Calculated properties

| Formula | Space group | Case | Functional | Remark | Eem for electron capture at q = +1 (vertical, if radiative) [eV] |
|---|---|---|---|---|---|
| monoclinic HfO2 | P21/c | Lu on Hf's site, net spin 2 μB at charge +1 and 1 μB at charge 0 | HSE06 | the same atoms are lower as another defect; such energies were too low in their lab check | 4.42 |